First-principles data

Calculations on the oxygen-vacancy–hydrogen complex near the interface of a-Al$_2$O$_3$-capped β-Ga$_2$O$_3$($\bar{2}$01) (5.0 Å into the a-Al$_2$O$_3$ from interface 1) with DFT-HSE06 (remark: one site in one model; a lower structure may be missing; the passivant doesn't stay bonded at the defect; not checked against measurements) yield a passivation reaction energy (negative if exothermic) exchanging atoms with H2 molecules (Fermi level at mid-gap of β-Ga2O3) of -0.72 eV.